Simulation summary

| compound | symmetry | theory | result |
|---|---|---|---|
| AcRuTlH6 | P3m1 | r2SCAN meta-GGA | mean Bader basin volume (Ac) 23.4 Å³; mean Bader basin volume (Ru) 16.6 Å³; mean Bader basin volume (Tl) 24.0 Å³; mean Bader basin volume (H) 6.8 Å³ |
| Cs3SrIn3I8 | R-3m, #166 | r2SCAN+rVV10 | mean Bader basin volume (Cs) 41.1 Å³; mean Bader basin volume (Sr) 20.7 Å³; mean Bader basin volume (In) 33.5 Å³; mean Bader basin volume (I) 56.4 Å³ |
| Rb3CmV2O8 | P-3m1 | r2SCAN meta-GGA | mean Bader basin volume (Rb) 25.8 Å³; mean Bader basin volume (Cm) 17.3 Å³; mean Bader basin volume (V) 7.5 Å³; mean Bader basin volume (O) 17.8 Å³ |
| AuGe2SiP4 | Fmm2 | r2SCAN meta-GGA | mean Bader basin volume (Au) 24.2 Å³; mean Bader basin volume (Ge) 17.3 Å³; mean Bader basin volume (Si) 9.3 Å³; mean Bader basin volume (P) 23.2 Å³ |
| ordered Hf0.75Ti0.25V2 | Cm, #8 | r2SCAN meta-GGA | mean Bader basin volume (Hf) 16.7 Å³; mean Bader basin volume (Ti) 12.3 Å³; mean Bader basin volume (V) 16.6 Å³ |
| lithium tetrachlorozincate (Li2ZnCl4) | Pnma, #62 | r2SCAN meta-GGA | mean Bader basin volume (Li) 3.8 Å³; mean Bader basin volume (Zn) 12.4 Å³; mean Bader basin volume (Cl) 30.7 Å³ |
| La5GaTe4 | I4/m, #87 | r2SCAN+rVV10 | mean Bader basin volume (La) 25.0 Å³; mean Bader basin volume (Ga) 38.9 Å³; mean Bader basin volume (Te) 42.5 Å³ |
| FeNiRhGa | F-43m, #216 | r2SCAN meta-GGA | mean Bader basin volume (Fe) 10.4 Å³; mean Bader basin volume (Ni) 12.0 Å³; mean Bader basin volume (Rh) 16.6 Å³; mean Bader basin volume (Ga) 11.6 Å³ |
| Au4Al | I4/m, #87 | r2SCAN meta-GGA | mean Bader basin volume (Au) 19.9 Å³; mean Bader basin volume (Al) 5.5 Å³ |
| SrNiAuP | P4/nmm, #129 | r2SCAN meta-GGA | mean Bader basin volume (Sr) 18.7 Å³; mean Bader basin volume (Ni) 12.1 Å³; mean Bader basin volume (Au) 26.4 Å³; mean Bader basin volume (P) 22.8 Å³ |
| ThNb3O9 | P21/m, #11 | r2SCAN meta-GGA | mean Bader basin volume (Th) 17.2 Å³; mean Bader basin volume (Nb) 9.7 Å³; mean Bader basin volume (O) 13.7 Å³ |
| La3Ni6Zn2 | Im-3m | r2SCAN meta-GGA | mean Bader basin volume (La) 22.9 Å³; mean Bader basin volume (Ni) 14.4 Å³; mean Bader basin volume (Zn) 15.7 Å³ |
| Tl4Y3US8 | R-3m, #166 | r2SCAN+rVV10 | mean Bader basin volume (Tl) 29.7 Å³; mean Bader basin volume (Y) 14.6 Å³; mean Bader basin volume (U) 20.9 Å³; mean Bader basin volume (S) 29.3 Å³ |
| NiSiAsP2 | Cm, #8 | r2SCAN meta-GGA | mean Bader basin volume (Ni) 11.6 Å³; mean Bader basin volume (Si) 12.6 Å³; mean Bader basin volume (As) 21.2 Å³; mean Bader basin volume (P) 18.2 Å³ |
| C10H22MgN4O16P4 | P-1, #2 | r2SCAN+rVV10 | mean Bader basin volume (N) 12.4 Å³; mean Bader basin volume (H) 3.4 Å³; mean Bader basin volume (Mg) 4.6 Å³; mean Bader basin volume (C) 9.0 Å³; mean Bader basin volume (P) 3.5 Å³; mean Bader basin volume (O) 16.8 Å³ |
| Cs2GeI2Br2 | I4/mmm, #139 | r2SCAN+rVV10 | mean Bader basin volume (Cs) 39.4 Å³; mean Bader basin volume (Ge) 17.9 Å³; mean Bader basin volume (I) 56.6 Å³; mean Bader basin volume (Br) 35.1 Å³ |
| BaGa2SiSe6 | P1, #1 | r2SCAN+rVV10 | mean Bader basin volume (Ba) 29.4 Å³; mean Bader basin volume (Ga) 14.2 Å³; mean Bader basin volume (Si) 8.2 Å³; mean Bader basin volume (Se) 32.6 Å³ |
| Ta4GeSiC2 | P-6m2, #187 | r2SCAN meta-GGA | mean Bader basin volume (Ta) 12.8 Å³; mean Bader basin volume (Ge) 19.2 Å³; mean Bader basin volume (Si) 18.1 Å³; mean Bader basin volume (C) 11.4 Å³ |
| ZrTeS | C2/m, #12 | r2SCAN+rVV10 | mean Bader basin volume (Zr) 13.6 Å³; mean Bader basin volume (Te) 40.2 Å³; mean Bader basin volume (S) 28.3 Å³ |
| Ba2Pd3Ga5 | Ibam, #72 | r2SCAN meta-GGA | mean Bader basin volume (Ba) 25.1 Å³; mean Bader basin volume (Pd) 23.1 Å³; mean Bader basin volume (Ga) 19.0 Å³ |
| magnesium orthoborate (Mg3(BO3)2) | R-3c, #167 | r2SCAN meta-GGA | mean Bader basin volume (Mg) 5.0 Å³; mean Bader basin volume (B) 1.4 Å³; mean Bader basin volume (O) 13.9 Å³ |
| Sc2V4Si5 | Ibam | r2SCAN meta-GGA | mean Bader basin volume (Sc) 10.3 Å³; mean Bader basin volume (V) 11.1 Å³; mean Bader basin volume (Si) 18.6 Å³ |
| weberite-type Gd3NbO7 | Cmcm, #63 | r2SCAN meta-GGA | mean Bader basin volume (Gd) 14.5 Å³; mean Bader basin volume (Nb) 8.7 Å³; mean Bader basin volume (O) 13.7 Å³ |
| LaAuAl3 | I4mm, #107 | r2SCAN meta-GGA | mean Bader basin volume (La) 22.9 Å³; mean Bader basin volume (Au) 35.6 Å³; mean Bader basin volume (Al) 15.2 Å³ |